crystal; space group; system; method; remark; electron affinity [eV]
CoO2; R-3m; sheet, 4 layers; HSE06+D3(BJ); doubtful; 6.91